Calculated properties

the study of a defect (r2SCAN+rVV10, against HSE06's band edges) run on monoclinic As3Cd2SbSn2 [C2, #5], titanium incorporated on the tin sublattice finished: formation energy of the defect with the Fermi level at mid-gap, under growth conditions that favour it = 1.40 eV, defect formation energy E_f (most stable site, EF at mid-gap, growth conditions favoring the defect) = 1.40 eV
the study of a defect (r2SCAN+rVV10, against HSE06's band edges) run on trigonal Te [P3_121, #152], fluorine interstitial defect finished: formation energy of the defect with the Fermi level at mid-gap, under growth conditions that favour it = 1.10 eV, interstitial E_f at EF = Eg/2 (elemental chemical potential) = -1.73 eV
the study of a defect (r2SCAN+rVV10, against HSE06's band edges) run on tetragonal Cd2CuGaSe4 [I-42m, #121], sodium interstitial defect finished: formation energy of the defect with the Fermi level at mid-gap, under growth conditions that favour it = 1.11 eV, interstitial E_f at EF = Eg/2 (elemental chemical potential) = -0.68 eV
the study of a defect (r2SCAN+rVV10, against HSE06's band edges) run on orthorhombic Br2ClNPr2 [Ibam, #72], hydrogen interstitial defect finished: formation energy of the defect with the Fermi level at mid-gap, under growth conditions that favour it = 0.69 eV
the study of a defect (r2SCAN, against HSE06's band edges) run on wurtz-stannite Cu2HgS4Si, iron incorporated on the copper sublattice finished: formation energy of the defect with the Fermi level at mid-gap, under growth conditions that favour it = 0.72 eV
the study of a defect (r2SCAN, against HSE06's band edges) run on monoclinic Cu2Se3SiTeZn [Cm, #8], silver incorporated on the copper sublattice finished: formation energy of the defect with the Fermi level at mid-gap, under growth conditions that favour it = 0.37 eV
the study of a defect (r2SCAN, against HSE06's band edges, with one trapped carrier's self-interaction removed) run on cubic pyrochlore Ca2O7Ta2, silver interstitial defect finished: formation energy of the defect with the Fermi level at mid-gap, under growth conditions that favour it = 3.36 eV, interstitial E_f at EF = Eg/2 (elemental chemical potential) = 3.36 eV
the study of a defect (r2SCAN, against HSE06's band edges, with one trapped carrier's self-interaction removed) run on rhombohedral BeS4Zn3 [R3m, #160], lithium incorporated on the zinc sublattice finished: formation energy of the defect with the Fermi level at mid-gap, under growth conditions that favour it = -0.38 eV